crystal	case	method	remark	base-10 logarithm of the forward reaction rate constant in s⁻¹ at 200 °C	base-10 logarithm of the forward reaction rate constant in s⁻¹ at 300 °C	base-10 logarithm of the forward reaction rate constant in s⁻¹ at 400 °C
reaction Si2H6* → 2 SiH3* on Ru(10-15) precovered with 2.4 Me-amd per nm²	1.69 nm² cell, Me-amd: N,N'-dimethylacetamidinate	harmonic transition-state theory on r2SCAN+rVV10//rev-vdW-DF2	the same calculation in rev-vdW-DF2 missed its lab check on clean surfaces' barriers; an adsorbate has partly split; an adsorbed state may be short-lived; it may split as it lands; the barrier may be far too high, as the path may not begin at the reactant's lowest pose; only an estimate, as no saddle converged	6.0	7.2	8.0
reaction AlH3(N(CH3)3)* → AlH3* + N(CH3)3* on Mo(110) precovered with 3.6 N(CH3)2 per nm²	1.12 nm² cell	harmonic transition-state theory on optB88-vdW//rev-vdW-DF2	the same calculation in rev-vdW-DF2 missed its lab check on clean surfaces' barriers; the layer rearranges into a higher form than its reference, and a lower one may exist; it may split as it lands; no saddle, and the path may rise further; may be too fast, as any rise to the separated fragments isn't counted	-3.1	0.0	2.2
reaction chd* → cyclo[CH2CHCHCHCHCH]* + H* on Rh(111) precovered with 2.5 Me-amd per nm²	1.57 nm² cell, Me-amd: N,N'-dimethylacetamidinate, chd: 1,3-cyclohexadiene	harmonic transition-state theory on r2SCAN+rVV10//rev-vdW-DF2	the same calculation in rev-vdW-DF2 missed its lab check on clean surfaces' barriers; the slab's lower magnetic state isn't used; may be too fast, as any rise to the separated fragments isn't counted	11.0	11.4	11.6
reaction Ir(EtCp)(chd)* → Ir(EtCp)* + chd* on Ir(111) precovered with 5.0 O per nm²	1.61 nm² cell, chd: 1,3-cyclohexadiene	harmonic transition-state theory on r2SCAN+rVV10//rev-vdW-DF2	the same calculation in rev-vdW-DF2 missed its lab check on clean surfaces' barriers; an adsorbed state may be short-lived; the path may rise further; only an estimate, as no saddle converged; may be too fast, as any rise to the separated fragments isn't counted	12.3	12.2	12.1